First-principles data

Calculations on Zr_Al in Al3Ti(110) (Al termination, depth 1.1 Å) with BEEF-vdW on rescaled rev-vdW-DF2 geometries (remark: the same calculation in rev-vdW-DF2 missed its lab check on pure metals) yield a substitution energy (Zr taken from solid Zr, Al returned to solid Al) of 0.48 eV and a segregation energy (from the like site 4.0 Å deep, negative if this site is favored) of 0.00 eV.

With r²SCAN, we obtain for a C dopant on an Al site neighboring a Ca dopant on an Al site (CAl–CaAl) in α-alumina (R-3c) (lowest-energy configuration for each charge state) (remark: not checked against measurements) a lowest principal value of the elastic dipole (positive if it expands the crystal) (charge -2, Fermi level at the valence band top) of 7.8 eV, a middle principal value of the elastic dipole (positive if it expands the crystal) (charge -2, Fermi level at the valence band top) of 28.5 eV and a highest principal value of the elastic dipole (positive if it expands the crystal) (charge -2, Fermi level at the valence band top) of 45.3 eV.

Calculations on Al(CH2CHCH2)(C2H5)2* on Al-terminated Ni2Al3(10-11) with detailed balance with unit sticking on optB88-vdW//rev-vdW-DF2 (remark: the same calculation in rev-vdW-DF2 missed its lab check on binding energies) yield a log10 of the desorption rate constant in s⁻¹ (200 °C) of -6.3, a log10 of the desorption rate constant in s⁻¹ (300 °C) of -1.9 and a log10 of the desorption rate constant in s⁻¹ (400 °C) of 1.2.

Calculations on a Cu dopant on a Zn site neighboring a S dopant on an O site (CuZn–SO) in wurtzite zinc oxide (charge +1, spin 1, about Cs symmetry, nucleus: Cu with 3 O at 1.88 to 1.90 Å and 1 S at 2.24 Å, part of the defect and with the most spin) with DD-PBE0 on HSE06 geometries yield a net spin on the atom (in its Voronoi cell) of 0.884 electrons.

Calculations on ZrN (zirconium nitride) (Fm-3m) (under (001)[100] shear, all other stress components relaxed) with r²SCAN yield a strain energy (at 1.4% shear strain) of 0.9 meV/atom, a strain energy (at 3.5% shear strain) of 5.8 meV/atom, a strain energy (at 7% shear strain) of 23.4 meV/atom, a strain energy (at 10.5% shear strain) of 53.3 meV/atom, a strain energy (at 14% shear strain) of 95.8 meV/atom and a strain energy (at 17.5% shear strain) of 150.7 meV/atom.

With r2SCAN+rVV10, we obtain for polar orthorhombic Hf0.5Zr0.5O2 (space group Pca2_1) with 6.25% of the cations replaced by Y and 6.25% by Ta ((001) thin film, in-plane biaxial strain +2%, one Hf14Zr14Y2Ta2O64 quasirandom supercell, homogeneous ferroelectric switching along the Pbcm path in which O²⁻ penetrates the cation planes) a volume per cation site (at the transition state) of 33.45 Å³ and a calculated band gap (at the transition state) of 3.88 eV.

With r2SCAN with half a core hole, we obtain for an O atom (neighbours Zn at 2.00 Å (which has 4 O), In at 2.12 Å (5 O), In at 2.20 Å (4 O), Zn at 2.27 Å (5 O); 2.88 Å from the defect) at an O vacancy (charge 0; the missing O was bonded to 3 In and 1 Zn; nearest metals Zn at 1.9 Å, In at 1.9 Å, In at 2.1 Å, In at 2.3 Å and Ga at 3.3 Å) in amorphous multicomponent oxide with In, Ga and Zn cations in a mole ratio of 2:1:3 (convolved with a 1 eV broadening function, energies calibrated on the observed peak of ZnO) (remark: such values missed their lab check; a learned potential made the glass) an onset of the O K-edge absorption (where the cross-section reaches 0.25 Mb) of 530.27 eV, a centroid of the O K-edge absorption (over 528 to 548 eV) of 538.16 eV, a peak energy of the O K-edge absorption (1st of 5 peaks) of 531.3 eV, a peak energy of the O K-edge absorption (2nd of 5 peaks) of 533.8 eV, a peak energy of the O K-edge absorption (3rd of 5 peaks) of 537.2 eV and a peak energy of the O K-edge absorption (4th of 5 peaks) of 539.2 eV.

With r2SCAN with semicore states, we obtain for an In atom (bonded to 5 O at 2.08 to 2.29 Å) in non-crystalline In-Zn oxide of metal composition In:Zn = 2:1 (no defects, quench #4) (remark: such values missed their lab check, which had only other elements; a learned potential made the glass) a quadrupole coupling C_Q of ¹¹⁵In of -301 MHz.

Calculations on a freestanding 1.04-nm-thick (0001)-oriented thin film of Al3Pt2 (P-3m1) (10 atomic layers, Al termination top and bottom, bulk-truncated d12(Al–Pt) = 0.97 Å) with PBEsol on rescaled r2SCAN geometries yield a density of states at the Fermi level of 0.221 states/(eV atom).

With LAK on r2SCAN geometries, we obtain for SiGe (F-43m) with Zn on 1.56% of the Si sites (3.7×10²⁰ cm⁻³) (ordered alloy, periodic array of neutral dopants, at the undoped r2SCAN lattice, no spin-orbit coupling) (remark: the same calculation in HSE06 missed its lab check) a calculated change in the band gap (undoped host with as many holes in jellium) of 0.015 eV, an optical effective mass (undoped host with as many holes in jellium) of 0.335 m_e and a unscreened plasma energy (undoped host with as many holes in jellium) of 1.74 eV.

Calculations on the reaction Ir(acac)(CO)2* + O* → Ir(acac)(CO)* + CO2* on Ir(100) (acac: acetylacetonate) with r2SCAN+rVV10//rev-vdW-DF2 (remark: this method puts whole depositions too far uphill) yield a reaction energy (each species adsorbed separately) of -0.02 eV.

Calculations on one He atom in amorphous CaMgSi2O6 (at one cell's bottleneck, in a ring of 2 Mg, 3 Si and 5 O atoms, centred 1.86 Å from the nearest atom of the undisturbed glass, closest contact He to O 2.12 Å) with transition-state theory on r2SCAN+rVV10 (remark: not checked against measurements; a learned potential made the glass; uncertain by an order of magnitude or more; a real film may be far more permeable) yield a log10 of the permeability in mol/(m s Pa) (that cell's, dilute gas, 25 °C) of -31.9, a log10 of the permeability in mol/(m s Pa) (that cell's, dilute gas, 200 °C) of -25.1, a log10 of the permeability in mol/(m s Pa) (that cell's, dilute gas, 400 °C) of -21.6 and a log10 of the permeability in mol/(m s Pa) (that cell's, dilute gas, 900 °C) of -18.1.